Formula  Space group  System  Method  Remark  Net spin on the atom (in its Voronoi cell) [electrons]
4H-SiC  -  substitutional Ti on the Si site (TiSi), 4H polytype, charge -1, spin 1/2, on the quasi-cubic site of Si, about C1 symmetry, nucleus: Si with 4 C at 1.83 to 1.90 Å, 3.15 Å from the atom with the most spin  PBEsol on HSE06 geometries  not fully relaxed; sensitive to the k-mesh  0.013
diamond cubic Si  Fd-3m  Ge in an interstitial position (Ge_i), charge +1, spin 1/2, about C3v symmetry, nucleus: Si with 4 Si at 2.35 to 2.36 Å, 5.76 Å from the atom with the most spin, mean of 3 alike  r2SCAN on HSE06 geometries  this charge is never the stable one; probably depends on the cell's size  0.004